First-principles data

2H-silicon carbide [P6₃mc, hexagonal], Ir on the Si site (IrSi), 2.78% Ir
functional: DFT (PBEsol)
remark: doubtful
computed maximum gap around the Fermi energy: 0.829 eV
experiment: undoped SiC (2H, P63mc): band gap 3.3 eV (298 K, indirect, approximate)

(101̄1) Sn₄CuCo₂ surface [R3̄m, rhombohedral], 3.5 Å film
functional: vdW-DF-C09
computed energy band gap: 0.00 eV

InPd₂Zr, (110)-cut slab, about 9 Å thick, with Mg for the outermost In
functional: r2SCAN meta-GGA
computed energy band gap: 0.00 eV

GaAlTi₆C [F4̄3m, cubic]
functional: mBEEF
net spin moment: 0.26 μB per atom

Ge₆SSe₃Te₂ [P1, triclinic], Bi on the Te site (BiTe) (site 2 of 2), 1 in 8
functional: DFT (PBEsol)
remark: doubtful: the cells may differ in a second way, such as a distortion that only some of them made, so their differences needn't come from the stated change
lattice parameter along the a axis: 4.009 angstrom
cell parameter along the b axis: 8.009 angstrom
unit cell dimension c: 8.948 angstrom
mean dopant–neighbour distance over the 6 closest atoms: 2.925 angstrom
relative change in mean atomic volume: -0.098 %

(010) Zn₂BaSb₂ surface [Pnma, orthorhombic], 6.7 Å film
functional: r2SCAN meta-GGA
avg. NN distance r_NN: 2.797 angstrom
extent of the slab's atomic coordinates along the surface normal: 4.898 angstrom
shortest interatomic distance: 2.607 angstrom

ordered Rb₂Al₂.₅In₀.₅ [Imm2, orthorhombic]
functional: TM
remark: doubtful: it includes the strain energy of another functional's geometry
mixing enthalpy with respect to I4/mmm Rb₂In₃ and I4/mmm Rb₂Al₃: 14.76 meV per atom

rhombohedral barium titanate, Ru on the Ti site (RuTi), 1 in 9
functional: PBEsol+DMFT
largest screened d-shell local moment in the paramagnetic phase: 1.652 Bohr magnetons
largest unscreened (instantaneous) d-shell local moment: 2.035 Bohr magnetons

ordered ZnS₀.₂Se₀.₄Te₀.₄ [Cm, monoclinic]
functional: HISS
computed smallest direct gap: 2.350 eV

Ni2PTe2 [P63/mmc], sheet, 3 layers
functional: rVV10
energy of cleavage: 0.50 J m-2

Ti4AuZnC2 [P-6m2]
functional: BEEF-vdW
D(E) averaged from about 0.4 eV below to about 0.4 eV above E_F: 0.738 states/eV per atom

Bi₂MgSr₂ [Cmc2₁, orthorhombic]
functional: DFT-LDA
remark: doubtful: it includes the strain energy of another functional's geometry
E_f: -0.84 eV per atom

RhMnBaP₂ [I4̄m2, tetragonal], Fe on the Mn site (FeMn), 1 in 5
functional: MACE-MPA-0 (machine-learned potential)
substitution energy: 0.13 eV

(110) Ag₄PdMg₅ surface [P4/mmm, tetragonal], 9.2 Å film
functional: rev-vdW-DF2
work function Φ: 4.14 eV

MgHg2SeTe2 [Cm], (010) surface, 6.8 Å film
functional: HSE06 hybrid DFT
ionization potential (IP): 5.78 eV

MgCo3Al2 [P4/mmm], (110) surface, 4.0 Å film
functional: PBEsol+SOC
work function Φ: 4.11 eV